Computed values

| Formula | Space group | System | Method | Remark | Result |
|---|---|---|---|---|---|
| beta-silicon nitride | - | Rh in an interstitial position, net spin moment: 2 μB for charge +1, 1 μB for charge 0 | HISS | from an extrapolated curve; such barriers missed their lab check, and real ones can be far lower | classical electron-capture energy barrier from the crossing of the configuration-coordinate curves, initial charge +1 1.42 eV |
| boron carbide (B4C) | Cm | Si in an interstitial position | DFT-r2SCAN | the guest may have taken a host atom's site | d_min(Si–B), q = 0 1.85 Å; d_min(Si–B), q = -2 1.83 Å |